{"compound": "V₄O₇F₅", "space_group": "P1", "method": "r2SCAN+U", "closest V–O contact distance [Å]": 1.60, "closest V–F contact distance [Å]": 1.83}